Simulation summary

crystal  symmetry  system  experiment  method  remark  result
ZrSn3Se8  P2/m  -  -  OFR2  doubtful: it includes the strain energy of another functional's geometry  formation enthalpy -0.59 eV/atom
trigonal Pt2ZrS2Se4  P3m1  +3% shear deformation between [11-20] and [1-100]  -  rVV10  -  average DOS within approximately ±0.2 eV of the Fermi level 0.143 states/eV per atom; elastic strain energy 3.112 meV atom⁻¹; shear stress τ 1.495 GPa
Fr2LuAgBr6  Fm-3m  -0.75% uniaxial strain along [110]  -  B1WC  doubtful: the step to a band edge, which was taken from another method's bands, may not hold here  theoretical band gap 4.01 eV
ZnWO4  P2/c  +2.4% uniaxial strain along [001]  -  SevenNet-0 (machine-learned potential)  -  elastic strain energy 3.294 meV atom⁻¹; stress along the uniaxial loading direction (positive for tension) 3.827 GPa
tetragonal AgLaMg4  P4/mmm  -  -  SCAN+rVV10  -  volume 23.0 Å³/atom
monoclinic ZrHf2S4Se2  Cm  -  -  r2SCAN+rVV10  doubtful: it includes the strain energy of another functional's geometry  formation enthalpy -1.77 eV/atom
tetragonal SnMgSi2Sb4  I-4  -  -  DFT-r2SCAN  doubtful: it relaxed to a cell whose proportions differ from the given one's by over 8%  volume 30.8 Å³/atom
monoclinic Pt2Sn2S7Te  Cm  +3.6% shear deformation between [001] and [010]  -  DFT-r2SCAN  -  elastic strain energy 2.148 meV atom⁻¹; shear stress τ 0.820 GPa
cubic Al8AuPt3  Pm-3m  -  -  PET-MAD-S 1.6 (machine-learned potential)  -  incompressibility 115 GPa
tetragonal Al3CoRu2  P4/mmm  -  -  DFT-PBEsol  -  average DOS within approximately ±0.2 eV of the Fermi level 0.675 states/eV per atom; arithmetic mean of the Voigt and Reuss shear moduli 115.8 GPa; isotropic Young's modulus in the Voigt–Reuss–Hill (VRH) scheme 293.2 GPa; C11 325.1 GPa; C12 145.7 GPa; C13 149.2 GPa
trigonal Al2PAs  P3m1  biaxial ε∥ = +1.2%, (0001) plane  -  r2SCANh  -  volume 21.9 Å³/atom
tetragonal Ga5PAs4  I-4m2  -  -  AM05  -  formation enthalpy -0.34 eV/atom
triclinic AlGaMgSeSTe2  P1  biaxial ε∥ = +1%, (010) plane  -  evGW@r2SCAN  -  theoretical band gap 3.44 eV
orthorhombic platinum monoboride  Pnma  -  -  WC  doubtful: it includes the strain energy of another functional's geometry  formation enthalpy -0.04 eV/atom
rhombohedral In5NAs3Sb  R3m  -  -  DFT-PBEsol  without LO-TO splitting  highest Γ-point phonon frequency 494 cm⁻¹
orthorhombic cobalt monogermanide  Pnma  -  -  DFT-r2SCAN  -  formation enthalpy -0.06 eV/atom
tetragonal SnIn2MgAs4  I-42m  -  -  PBEsol+D3(BJ)  -  formation enthalpy -0.18 eV/atom
triclinic In2Sr2Si2PN5  P1  -  -  DSH  -  theoretical band gap 2.83 eV
monoclinic Zn3CdSe3Te  Cm  -3% [001] uniaxial strain  -  DFT-r2SCAN  without LO-TO splitting  highest Γ-point phonon frequency 203 cm⁻¹
Ga2B2N3Sb  R3m  -  -  DFT-HSE06  -  theoretical band gap 0.00 eV
orthorhombic Al3Co3V2NbLi3  Imm2  -  -  DFT-HSE06  -  frequency of the highest optical mode at Γ in the computed cell 565.0 cm⁻¹; energy relative to the composition-weighted average of LiNbCoAl and LiVCoAl in their F-43m forms 10.36 meV atom⁻¹
monoclinic Al3CuCo2Ca3Sr3  Cm  -  -  SevenNet-0 (machine-learned potential)  -  volume 30.1 Å³/atom
rhombohedral ZnMg3Ca2  R-3m  -  -  DFT-r2SCAN  -  phonon-induced electrical resistivity parallel to the basal plane at 300 K 14.85 μΩ cm; phonon resistivity ρph parallel to c at T = 300 K 13.57 μΩ cm; electron-phonon coupling parameter 0.400; electron mean free path (EMFP) at 300 K 9.661 nm
YScGaN3  P3m1  -  -  DFT-PBEsol  -  lowest optical-branch frequency at the BZ center (negative for an imaginary mode) 92.41 cm⁻¹; mean electronic dielectric constant ε∞ 9.800; static refractive index n(0) averaged over directions 3.130
trigonal Zn2LiCsP2  P-3m1  -  -  PBEsol on HSE06 bands + SOC  -  mean mobility of electrons over crystal directions at 300 K 14.19 cm²/(V s); electron mobility perpendicular to the c axis at 300 K 19.85 cm²/(V s); μe,∥c (300 K) 2.860 cm²/(V s); μh (300 K, directional average) 43.62 cm²/(V s); basal-plane hole mobility at 300 K 63.13 cm²/(V s); hole mobility parallel to c at T = 300 K 4.580 cm²/(V s)
NbW3Ti2C3  P3m1  -  -  WC  doubtful: it includes the strain energy of another functional's geometry  formation enthalpy -0.42 eV/atom
rutile ruthenium oxide  -  biaxial ε∥ = -1.5%, (110) plane  unstrained RuO2 (rutile, P42/mnm): band gap = 0 eV (metallic, no gap)  DFT-HSE06  -  theoretical band gap 0.00 eV
zinc-blende MgSe  F-43m  -1.2% biaxial strain in the (111) plane  unstrained MgSe (phase not stated): refractive index = 2.44 (at 589 nm); unstrained MgSe (rock-salt, Fm-3m): electronic permittivity = 5.95  DFT-PBEsol  -  mean electronic dielectric constant ε∞ 4.734; static refractive index n(0) averaged over directions 2.176; birefringence (ne − no) 0.004
cubic SnFeMn2  F-43m  -  -  DFT-r2SCAN  -  average DOS within approximately ±0.2 eV of the Fermi level 1.106 states/eV per atom; mean magnitude of the group velocity on the Fermi surface 2.557 10⁵ m/s; spin polarization near the Fermi level -64.29 %; maximum local spin moment 3.673 Bohr magnetons
TaMo6  R-3m  -2% biaxial strain in the (0001) plane  -  r2SCAN+SOC  -  theoretical band gap 0.00 eV
Zn2SiO4  I-42m  -  -  LAK  -  directionally averaged hole effective mass (harmonic mean) 1.790 m0
monoclinic NbTaZn4N6  Cm  -  -  GAM  -  directionally averaged hole effective mass (harmonic mean) 1.737 m0